{"formula": "AlGe2Sb", "sg": "I-42d, no. 122", "case": "(001) in-plane biaxial strain of +0.8%", "xc": "optB86b-vdW", "energy relative to the unstrained cell [meV/atom]": 0.894, "mean in-plane stress, positive in tension [GPa]": 0.644}
{"formula": "CuAlTe2", "sg": "R3m, no. 160", "case": "+1.5% [1-100] uniaxial strain", "xc": "DFT (PBEsol)", "volume [Å³/atom]": 27}
{"formula": "Hf2SnSb3", "sg": "P-4m2, no. 115", "case": "(100) in-plane biaxial strain of +0.75%", "xc": "TPSS", "density of states within about 0.2 eV of the Fermi level [states/eV per atom]": 0.374}
{"formula": "chalcopyrite AgInS2", "case": "under uniaxial strain of +2% in the [100] direction, other dimensions fixed", "xc": "DFT (PBEsol)", "lowest optical phonon at the zone centre (negative if imaginary) [cm⁻¹]": 36.15}